Calculated properties

* SnSi2 in Imm2, (010) surface, 18.6 Å film, hydrogen-capped: DFT-PBE z_max − z_min of the non-H nuclei in the slab 16.46 Å, d_min (non-H atoms only) 2.363 Å